Simulation summary

MoSi2 (molybdenum disilicide) (I4/mmm), V_Mo–Cl complex, Cl adjacent to 5 Si, relative to the defect-free crystal and gas-phase Cl2, pure Mo as reservoir for the removed Mo
functional: DFT-r2SCAN
remark: not checked against measurements; vacancy energies converge slowly with the cell's size in this crystal
dissolution energy neglecting zero-point vibrations: 6.43 eV
ZPE-corrected solution energy: 6.47 eV

amorphous In2O3 with one added Y atom, defect charge +3, EF at mid-gap, mean over cells (lowest-energy site in each)
functional: PBEsol on r²SCAN geometries
remark: not checked against measurements; a learned potential made the glass
dissolution energy relative to bulk Y: -8.66 eV
solution energy referenced to the isolated Y atom: -13.27 eV

ZrSi2 (Cmcm), interstitial Pd
functional: optB86b-vdW on r²SCAN geometries
remark: not checked against measurements
dissolution energy of Pd, referenced to bulk Pd: -0.04 eV

TaC (tantalum carbide) (Fm-3m), Ir_C, chemical-potential range limited by precipitation of the pure elements or by vacancies forming spontaneously, without other compounds as competing phases
functional: optB86b-vdW on r²SCAN geometries
remark: not checked against measurements
heat of solution of bulk iridium at the Ta-rich limit: 4.30 eV
heat of solution of bulk iridium at the C-rich limit: 4.90 eV

amorphous Zr41Si11N48 with one added Bi atom, starting positions at the largest voids, after relaxation, mean over sites
functional: DFT-r2SCAN
remark: not checked against measurements; a learned potential made the glass
dissolution energy relative to bulk Bi: 1.53 eV

amorphous GeSe2 network, one H2O molecule, most stable site in a single supercell, center 3.08 Å from the nearest unperturbed host atom, shortest guest–host distance d(H–Se) = 2.54 Å
functional: r²SCAN on r²SCAN+rVV10 geometries
remark: not checked against measurements; a learned potential made the glass
E(host + dissolved gas) − E(host) − E(free gas): -0.38 eV

TiAl3 (I4/mmm), I trapped at a vacancy of Ti, I next to 3 Ti and 9 Al, one Al atom moved from its own site to a site of Ti, including the vacancy's formation, I taken from HI with release of H2, removed Ti referred to the pure element
functional: PBEsol on rescaled r²SCAN geometries
remark: not checked against measurements
dissolution energy neglecting zero-point vibrations: 3.95 eV
energy of solution corrected for zero-point vibrations using r2SCAN frequencies: 3.96 eV

amorphous Ti47N33O20 with one added Y atom, starting positions at the largest voids, after relaxation, mean over sites
functional: DFT-r2SCAN
remark: not checked against measurements; a learned potential made the glass
dissolution energy relative to bulk Y: -1.30 eV

IrSi (iridium monosilicide) (Pnma), Fe_Ir
functional: optB86b-vdW on r²SCAN geometries
remark: not checked against measurements
solution energy of Fe relative to bulk Fe and bulk Ir: 0.71 eV

PtAl2 (platinum dialuminide) (Fm-3m), Ge_Pt
functional: optB86b-vdW on r²SCAN geometries
remark: not checked against measurements
solution energy of Ge relative to bulk Ge and bulk Pt: 1.93 eV

W2C (ditungsten carbide) (P-31m), Ga_i
functional: PBEsol on r²SCAN geometries
remark: not checked against measurements
dissolution energy of Ga, referenced to bulk Ga: 4.55 eV

TiN (titanium nitride) (Fm-3m), Bi_N, chemical-potential range limited by precipitation of the pure elements or by vacancies forming spontaneously, without other compounds as competing phases
functional: RPBE on r²SCAN geometries
remark: not checked against measurements
heat of solution of bulk bismuth at the Ti-rich limit: 9.86 eV
heat of solution of bulk bismuth at the N-rich limit: 11.63 eV

Ta5N6 (P6_3/mcm), Ge_Ta, energetically preferred site among the inequivalent ones
functional: DFT-r2SCAN
remark: not checked against measurements; the ideal crystal is unstable in this method
solution energy of Ge relative to bulk Ge and bulk Ta: 3.78 eV

RuTi (Pm-3m), Sn on Ru's site, rich limits set by the pure elements or spontaneous vacancies, ignoring other compounds
functional: DFT-r2SCAN
remark: not checked against measurements
heat of solution of bulk tin at the Ru-rich limit: 2.11 eV
heat of solution of bulk tin at the Ti-rich limit: 0.42 eV

interstitial Y in OH-containing a-SiO2 at one OH group per six Si, for q = 0, averaged over cells with only the lowest-energy site of each counted
functional: DFT-r2SCAN
remark: not checked against measurements; the glass is a bond-switching model
dissolution energy relative to bulk Y: -1.55 eV
solution energy referenced to the isolated Y atom: -5.67 eV

TaSi2 (tantalum disilicide) (P6_222), V_Si–B complex, vacancy creation plus B insertion beside 7 Si and 5 Ta, B2H6 dissociating to supply B and give off H2, removed Si at the pure element's chemical potential
functional: DFT-r2SCAN
remark: not checked against measurements
dissolution energy neglecting zero-point vibrations: 1.54 eV
ZPE-corrected solution energy: 1.15 eV